Simulation summary

r²SCAN+rVV10 and r²SCAN run on Ga3AlSe4 (P63mc) finished: largest longitudinal component of the piezoelectric stress tensor in any direction = 0.07 C/m², max. longitudinal piezo coefficient d = 2.2 pC/N, maximum shear piezoelectric charge constant = 2.0 pC/N, magnitude of the hydrostatic piezoelectric coefficient d_h = 1.5 pC/N, max. longitudinal piezo voltage constant g = 43.4 mV m/N, highest thickness coupling coefficient k_t² = 0.3 %
r2SCAN meta-GGA run on hexagonal AgAuAl2O4 (P-6m2) finished: largest longitudinal component of the piezoelectric stress tensor in any direction = 0.04 C/m², max. longitudinal piezo coefficient d = 0.2 pC/N, maximum shear piezoelectric charge constant = 0.4 pC/N, magnitude of the hydrostatic piezoelectric coefficient d_h = 0.0 pC/N, max. longitudinal piezo voltage constant g = 1.7 mV m/N, highest thickness coupling coefficient k_t² = 0.0 %
r²SCAN+rVV10 and r²SCAN run on rhombohedral Ge8Te7Se (R3m) finished: largest longitudinal component of the piezoelectric stress tensor in any direction = 2.67 C/m², max. longitudinal piezo coefficient d = 81.7 pC/N, maximum shear piezoelectric charge constant = 159 pC/N, magnitude of the hydrostatic piezoelectric coefficient d_h = 34.4 pC/N, max. longitudinal piezo voltage constant g = 131 mV m/N, highest thickness coupling coefficient k_t² = 19.1 %
r2SCAN meta-GGA run on orthorhombic Ba5(BO3)3Cl (C2221) finished: largest longitudinal component of the piezoelectric stress tensor in any direction = 0.07 C/m², max. longitudinal piezo coefficient d = 1.1 pC/N, maximum shear piezoelectric charge constant = 11.6 pC/N, magnitude of the hydrostatic piezoelectric coefficient d_h = 0.0 pC/N, max. longitudinal piezo voltage constant g = 11.3 mV m/N, highest thickness coupling coefficient k_t² = 0.1 %
r2SCAN meta-GGA run on rhombohedral BiMg2AlO6 (R3) finished: largest longitudinal component of the piezoelectric stress tensor in any direction = 0.21 C/m², max. longitudinal piezo coefficient d = 1.2 pC/N, maximum shear piezoelectric charge constant = 2.9 pC/N, magnitude of the hydrostatic piezoelectric coefficient d_h = 0.5 pC/N, max. longitudinal piezo voltage constant g = 11.6 mV m/N, highest thickness coupling coefficient k_t² = 0.1 %
r2SCAN meta-GGA run on orthorhombic Cu2SiTe2Se (Cmc21) finished: largest longitudinal component of the piezoelectric stress tensor in any direction = 0.51 C/m², max. longitudinal piezo coefficient d = 4.8 pC/N, maximum shear piezoelectric charge constant = 8.5 pC/N, magnitude of the hydrostatic piezoelectric coefficient d_h = 2.7 pC/N, max. longitudinal piezo voltage constant g = 30.9 mV m/N, highest thickness coupling coefficient k_t² = 1.4 %
r2SCAN meta-GGA run on monoclinic Cu2CdGeSeS3 (Cm) finished: largest longitudinal component of the piezoelectric stress tensor in any direction = 0.27 C/m², max. longitudinal piezo coefficient d = 3.4 pC/N, maximum shear piezoelectric charge constant = 6.6 pC/N, magnitude of the hydrostatic piezoelectric coefficient d_h = 0.6 pC/N, max. longitudinal piezo voltage constant g = 32.5 mV m/N, highest thickness coupling coefficient k_t² = 0.6 %
r²SCAN+rVV10 and r²SCAN run on tetragonal CdMoTeO6 (cadmium telluromolybdate) (P-421m) finished: largest longitudinal component of the piezoelectric stress tensor in any direction = 0.64 C/m², max. longitudinal piezo coefficient d = 15.4 pC/N, maximum shear piezoelectric charge constant = 37.1 pC/N, magnitude of the hydrostatic piezoelectric coefficient d_h = 0.0 pC/N, max. longitudinal piezo voltage constant g = 77.5 mV m/N, highest thickness coupling coefficient k_t² = 2.1 %
PBEsol+U run on tetragonal MnSnRuO6 (P42nm) finished: largest longitudinal component of the piezoelectric stress tensor in any direction = 0.22 C/m², max. longitudinal piezo coefficient d = 0.7 pC/N, maximum shear piezoelectric charge constant = 1.6 pC/N, magnitude of the hydrostatic piezoelectric coefficient d_h = 0.6 pC/N, max. longitudinal piezo voltage constant g = 4.6 mV m/N, highest thickness coupling coefficient k_t² = 0.1 %
r²SCAN+rVV10 and r²SCAN run on orthorhombic MgHgSe2 (Pmn21) finished: largest longitudinal component of the piezoelectric stress tensor in any direction = 0.38 C/m², max. longitudinal piezo coefficient d = 9.1 pC/N, maximum shear piezoelectric charge constant = 16.0 pC/N, magnitude of the hydrostatic piezoelectric coefficient d_h = 0.9 pC/N, max. longitudinal piezo voltage constant g = 82.1 mV m/N, highest thickness coupling coefficient k_t² = 1.8 %
r2SCAN meta-GGA run on SiPN3 (Cc) finished: largest longitudinal component of the piezoelectric stress tensor in any direction = 0.44 C/m², max. longitudinal piezo coefficient d = 2.2 pC/N, maximum shear piezoelectric charge constant = 4.5 pC/N, magnitude of the hydrostatic piezoelectric coefficient d_h = 0.9 pC/N, max. longitudinal piezo voltage constant g = 31.1 mV m/N, highest thickness coupling coefficient k_t² = 0.9 %
r2SCAN meta-GGA run on MgAl2Si6O16 (P1) finished: largest longitudinal component of the piezoelectric stress tensor in any direction = 0.18 C/m², max. longitudinal piezo coefficient d = 2.6 pC/N, magnitude of the hydrostatic piezoelectric coefficient d_h = 3.0 pC/N, max. longitudinal piezo voltage constant g = 65.0 mV m/N, highest thickness coupling coefficient k_t² = 0.9 %, highest electromechanical coupling k² in the thickness-shear mode = 1.0 %
r2SCAN meta-GGA run on orthorhombic Ba3Pb2(BO3)3Cl (C2221) finished: largest longitudinal component of the piezoelectric stress tensor in any direction = 0.07 C/m², max. longitudinal piezo coefficient d = 0.9 pC/N, maximum shear piezoelectric charge constant = 5.6 pC/N, magnitude of the hydrostatic piezoelectric coefficient d_h = 0.0 pC/N, max. longitudinal piezo voltage constant g = 7.1 mV m/N, highest thickness coupling coefficient k_t² = 0.0 %
r2SCAN meta-GGA run on tetragonal ZnGaAlSe4 (I-4) finished: largest longitudinal component of the piezoelectric stress tensor in any direction = 0.09 C/m², max. longitudinal piezo coefficient d = 1.1 pC/N, maximum shear piezoelectric charge constant = 2.4 pC/N, magnitude of the hydrostatic piezoelectric coefficient d_h = 0.0 pC/N, max. longitudinal piezo voltage constant g = 14.2 mV m/N, highest thickness coupling coefficient k_t² = 0.1 %
r2SCAN meta-GGA run on trigonal CaGeSeO6 (P312) finished: largest longitudinal component of the piezoelectric stress tensor in any direction = 0.15 C/m², max. longitudinal piezo coefficient d = 0.7 pC/N, maximum shear piezoelectric charge constant = 1.5 pC/N, magnitude of the hydrostatic piezoelectric coefficient d_h = 0.0 pC/N, max. longitudinal piezo voltage constant g = 7.6 mV m/N, highest thickness coupling coefficient k_t² = 0.1 %
r2SCAN meta-GGA run on monoclinic Rb5Li6B11O22 (C2) finished: largest longitudinal component of the piezoelectric stress tensor in any direction = 0.11 C/m², max. longitudinal piezo coefficient d = 4.0 pC/N, max. longitudinal piezo voltage constant g = 66.8 mV m/N, highest thickness coupling coefficient k_t² = 0.2 %, maximum effective transverse piezoelectric coefficient e_31,f = 0.27 C/m², maximum piezoelectric energy-harvesting figure of merit (FOM) = 1.2 GPa